We ran r²SCAN+rVV10 with HSE06 band edges on a film of RbF (100) on ZnIn2Se4 (100) and found that its barrier height for holes going from the film to the substrate is -0.919 eV and its barrier height for electrons going from the substrate to the film is 5.01 eV.
We ran r²SCAN+rVV10 with HSE06 band edges on a film of CdO (100) on BaGeO3 (001) and found that its barrier height for holes going from the film to the substrate is 2.08 eV and its barrier height for electrons going from the substrate to the film is -2.54 eV.
We ran r²SCAN+rVV10 with HSE06 band edges on a film of hexagonal BN (0001) on SrAu2O4 (112), coincidence cell 2 and found that its barrier height for holes going from the film to the substrate is 0.902 eV and its barrier height for electrons going from the substrate to the film is 3.29 eV.
When P63mc CdS(10-10) on Fm-3m LiF(100) is calculated with r²SCAN+rVV10 with HSE06 band edges, the barrier height for holes going from the film to the substrate is 3.68 eV and the barrier height for electrons going from the substrate to the film is -5.98 eV.
When a film of NaLuS2 (10-14) on KLuS2 (10-11), coincidence cell 2 is calculated with r²SCAN+rVV10 with HSE06 band edges, the barrier height for holes going from the film to the substrate is -0.148 eV and the barrier height for electrons going from the substrate to the film is -0.182 eV.
We ran r²SCAN+rVV10 with HSE06 band edges on Fm-3m LiBr(100) on Immm CsS(101) and found that its barrier height for holes going from the film to the substrate is -3.28 eV and its barrier height for electrons going from the substrate to the film is 0.153 eV.
We ran r²SCAN+rVV10 with HSE06 band edges on a film of NaMgF3 (001) on trigonal Si3N4 (10-10) and found that its barrier height for holes going from the film to the substrate is -5.46 eV and its barrier height for electrons going from the substrate to the film is -1.99 eV.
When R-3m YOF(0001) on I41/amd TiO2(101) is calculated with r²SCAN+rVV10 with HSE06 band edges, the barrier height for holes going from the film to the substrate is 0.129 eV and the barrier height for electrons going from the substrate to the film is 3.20 eV.
When a film of Li3P (10-10) on Na3P (0001), coincidence cell 2 is calculated with r²SCAN+rVV10 with HSE06 band edges, the barrier height for holes going from the film to the substrate is -0.229 eV and the barrier height for electrons going from the substrate to the film is -0.101 eV.
When a film of InN (10-10) on AlP (100) is calculated with r²SCAN+rVV10 with HSE06 band edges, the barrier height for holes going from the film to the substrate is -0.437 eV and the barrier height for electrons going from the substrate to the film is -2.02 eV.
We ran r²SCAN+rVV10 with HSE06 band edges on a film of B (01-12) on t-HfO2 (001) and found that its barrier height for holes going from the film to the substrate is 4.35 eV and its barrier height for electrons going from the substrate to the film is 0.0983 eV.
When a film of SrF2 (110) on ZrOS (110) is calculated with r²SCAN+rVV10 with HSE06 band edges, the barrier height for holes going from the film to the substrate is -3.92 eV and the barrier height for electrons going from the substrate to the film is 1.67 eV.
When a film of ZnSnP2 (110) on ZnSe (110) is calculated with r²SCAN+rVV10 with HSE06 band edges, the barrier height for holes going from the film to the substrate is 0.539 eV and the barrier height for electrons going from the substrate to the film is -0.0861 eV.
When a film of ZnTe (110) on cubic CdS (110) is calculated with r²SCAN+rVV10 with HSE06 band edges, the barrier height for holes going from the film to the substrate is 1.29 eV and the barrier height for electrons going from the substrate to the film is 1.21 eV.
When P42/mnm MgF2(110) on I-4 BAsO4(100) is calculated with r²SCAN+rVV10 with HSE06 band edges, the barrier height for holes going from the film to the substrate is -0.442 eV and the barrier height for electrons going from the substrate to the film is 2.45 eV.
When a film of In4Sn3O12 (100) on AlNbO4 (110) is calculated with r²SCAN+rVV10 with HSE06 band edges, the barrier height for holes going from the film to the substrate is -0.0351 eV and the barrier height for electrons going from the substrate to the film is -2.37 eV.
When a film of MgS (100) on BiGaO3 (010), coincidence cell 3 is calculated with r²SCAN+rVV10 with HSE06 band edges, the barrier height for holes going from the film to the substrate is -0.557 eV and the barrier height for electrons going from the substrate to the film is 0.337 eV.
We ran r²SCAN+rVV10 with HSE06 band edges on P21 HfZrO4(10-2) [ferroelectric hafnia (210)] on Cm ScAl3N4(010) [wurtzite (11-20)] and found that its barrier height for holes going from the film to the substrate is -1.42 eV and its barrier height for electrons going from the substrate to the film is -0.738 eV.
We ran r²SCAN+rVV10 with HSE06 band edges on a film of SrF2 (111) on LaSeF (10-12), coincidence cell 2 and found that its barrier height for holes going from the film to the substrate is -4.57 eV and its barrier height for electrons going from the substrate to the film is 2.06 eV.
We ran r²SCAN+rVV10 with HSE06 band edges on a film of MgF2 (100) on RbSmO2 (10-14) (remark: 4f levels left out) and found that its barrier height for holes going from the film to the substrate is -4.97 eV and its barrier height for electrons going from the substrate to the film is -0.227 eV.
When a film of CdTe (110) on SrAl4O7 (001) is calculated with r²SCAN+rVV10 with HSE06 band edges, the barrier height for holes going from the film to the substrate is 2.31 eV and the barrier height for electrons going from the substrate to the film is -1.99 eV.
We ran r²SCAN+rVV10 with HSE06 band edges on a film of CaBr2 (110) on SnSe (100) (Pnma) and found that its barrier height for holes going from the film to the substrate is -3.63 eV and its barrier height for electrons going from the substrate to the film is 1.27 eV.
When a film of P (010) on orthorhombic CsPbBr3 (010) is calculated with r²SCAN+rVV10 with HSE06 band edges, the barrier height for holes going from the film to the substrate is 0.784 eV and the barrier height for electrons going from the substrate to the film is -0.490 eV.
When a film of LiF (100) on BaSiO3 (001) is calculated with r²SCAN+rVV10 with HSE06 band edges, the barrier height for holes going from the film to the substrate is -2.42 eV and the barrier height for electrons going from the substrate to the film is 2.97 eV.
When a film of Cs2O (0001) on Bi2S3 (100) is calculated with r²SCAN+rVV10 with HSE06 band edges, the barrier height for holes going from the film to the substrate is 1.50 eV and the barrier height for electrons going from the substrate to the film is 2.14 eV.
When Pm-3m BaSnO3(110) on Imma SiB3(110) is calculated with r²SCAN+rVV10 with HSE06 band edges, the barrier height for holes going from the film to the substrate is -2.82 eV and the barrier height for electrons going from the substrate to the film is -2.42 eV.
When P63/mmc LiO(10-12) on Fm-3m PbSe(100) is calculated with r²SCAN+rVV10 with HSE06 band edges, the barrier height for holes going from the film to the substrate is -2.11 eV and the barrier height for electrons going from the substrate to the film is 1.95 eV.
When a film of AgCl (100) on MgSe (100) is calculated with r²SCAN+rVV10 with HSE06 band edges, the barrier height for holes going from the film to the substrate is -0.801 eV and the barrier height for electrons going from the substrate to the film is -0.979 eV.
We ran r²SCAN+rVV10 with HSE06 band edges on a film of La2O2S (0001) on LaOBr (001) and found that its barrier height for holes going from the film to the substrate is 2.17 eV and its barrier height for electrons going from the substrate to the film is 1.23 eV.
When a film of BaS (100) on SnTe (100), coincidence cell 2 is calculated with r²SCAN+rVV10 with HSE06 band edges, the barrier height for holes going from the film to the substrate is -1.69 eV and the barrier height for electrons going from the substrate to the film is 1.12 eV.
When a film of K2Te (111) on Na3P (0001), coincidence cell 2 is calculated with r²SCAN+rVV10 with HSE06 band edges, the barrier height for holes going from the film to the substrate is -1.04 eV and the barrier height for electrons going from the substrate to the film is 0.587 eV.
When P63mc CdBr2(0001) [4H polytype] on P63/mmc InSe(0001) is calculated with r²SCAN+rVV10 with HSE06 band edges, the barrier height for holes going from the film to the substrate is -2.20 eV and the barrier height for electrons going from the substrate to the film is 0.565 eV.